DFT-r2SCAN run on GaOF (010) surface (Pmn2₁) finished: valence band maximum below the vacuum level = 8.08 eV
DFT-HSE06 run on Cd₃BeS₄ (I-42m) finished: aa component of the lattice thermal conductivity tensor at 300 K (phonon Boltzmann equation, DFT-HSE06) = 7.64 W/(m·K), κ_lat along the b axis at 300 K from the phonon Boltzmann equation in HSE06 = 7.64 W/(m·K), lattice thermal cond. κ_latt ∥ c (T = 300 K, HSE06, Boltzmann eq.) = 7.02 W/(m·K), phonon MFP at 50% of cumulative κL at 300 K from the HSE06 Boltzmann transport equation = 170.6 nm, average isotopically pure lattice thermal conductivity at 300 K (BTE, HSE06) = 7.66 W/(m·K), HSE06-BTE ratio of four-phonon to total scattering for heat-conducting modes at T = 300 K = 12.3 %
DFT-r2SCAN run on VCr₈ (310) surface (I4/mmm) finished: specific surface energy = 2.69 J m-2
r2SCAN+rVV10 run on SrCaLaBiO₆ (P2₁) finished: bulk modulus = 123 GPa
r2SCAN, with independent particles run on YBi₁₂O₂₀ (I23) finished: thin-film extinction coefficient (k) at λ = 365 nm = 0.34, thin-film refractive index (n) at λ = 365 nm = 2.93
DFT-r2SCAN run on NaIn(CO₃)₂ (R-3) finished: total magnetic moment per atom = 0.00 μB per atom
DFT-r2SCAN run on SrSnGeO₅ (P-1) (remark: without LO-TO splitting) finished: maximum zone-center phonon frequency (no LO-TO splitting) = 828 1/cm
DFT-r2SCAN run on laurionite-type Sr(OH)I finished: modulus of elasticity in shear = 13 GPa, Young modulus = 33 GPa
r2SCAN+DMFT at 600 K with a fixed double counting run on Fe₁₁Si₅ (Pm-3m) finished: sensitivity of the electrical resistivity to a factor-of-ten decrease in the assumed scattering rate = 5 %, paramagnetic-state power factor at 600 K from dynamical mean-field theory = 2.3 μW/(cm K²), electron thermal conductivity at 600 K from dynamical mean-field theory = 6.43 W/(m·K)
r2SCAN+rVV10 run on Sc₂BiAs (P6₃/mmc) finished: E_f = -1.22 eV atom⁻¹
DFT-r2SCAN run on CaTi(BO₃)₂ (R-3) finished: E_f = -3.04 eV atom⁻¹
phonons at Γ and the response to a field (r2SCAN) run on Y₄In₄O₁₁ (P1) finished: static dielectric constant εs (AMSET input) = 26.8, polar phonon effective energy ħω_eff = 52 meV